DFT results

We ran PBEsol on CoRuTiHf in P4mm, #99 and found that its density of states N(E) averaged over approximately E_F ± 0.2 eV is 0.782 states/eV per atom and its mean Fermi speed is 2.981 10⁵ m/s. We ran PBEsol on AuIrS₄ in P2/m, #10 (+2.25% biaxial strain in the (001) plane, other dimensions held) and found that its directional harmonic mean hole mass ⟨1/m_h*⟩⁻¹ is 0.599 m_e, its E(ε) − E(0) is 11.68 meV/atom and its average in-plane stress (tensile positive) is 4.327 GPa. When ZnCa in Pnma, #62 is calculated with LDA, the density of states N(E) averaged over approximately E_F ± 0.2 eV is 0.779 states/eV per atom. When CdAg₂SiTe₄ in Aem2, #39 is calculated with LDA, the calculated band-gap energy is 0.00 eV. We ran TASK on AlAgP₂SeS₅ in P1, #1 (remark: doubtful) and found that its directional harmonic mean hole mass ⟨1/m_h*⟩⁻¹ is 1.021 m_e. We ran HSE06 on AuNaCaGeS₄ in C2, #5 (-4.5% biaxial strain in the (010) plane, other dimensions held) and found that its average nearest-neighbour interatomic distance is 2.345 Å, its smallest first-neighbour distance of calcium is 2.853 Å and its maximum distance from Ca to its first-shell neighbors is 3.583 Å. When Fe3CoPt4 in C2/m is calculated with r2SCAN, the magnetization M is 1.61 Bohr magnetons per atom. We ran r2SCAN on TaMoRh8 in Cmmm (-2% biaxial strain in the (001) plane) and found that its maximum distance from Rh to its first-shell neighbors is 2.743 Å and its strain component in the direction normal to (001) is 2.208 %.